| Compound | Space group | Theory | Calculated energy gap [eV] |
|---|---|---|---|
| Au2InGa2Sn | Fmm2 | r2SCAN+rVV10 | 0.00 |
| ordered Mg0.25Cd0.75Cl2 | R-3m | r2SCAN+rVV10 | 4.37 |
| Al2GeS4 | I4 | DFT-HSE06 | 2.99 |
| BaThI6 | P-31c | DFT-HSE06 | 4.15 |